| Compound | Space group | Theory | Remark | Mixing enthalpy with respect to F-43m LiHfRhPb and F-43m LiTiRhPb [meV per atom] |
|---|---|---|---|---|
| HfLi4Pb4Rh4Ti3 | No. 215 | ωB97X | doubtful: it includes the strain energy of another functional's geometry | 3.735 |
| HfLi2Pb2Rh2Ti | No. 115 | MACE-MPA-0+D3(BJ) (machine-learned potential) | - | 3.092 |